{"compound": "FrNa2LiCu2P2", "space_group": "C2/m", "method": "DFT-HSE06", "remark": "doubtful: the cell and its end members may not have kept one structure", "formation energy referenced to the R-3m phases of FrNa2Cu3P2 and FrNa2Li3P2 [meV atom⁻¹]": -20.30}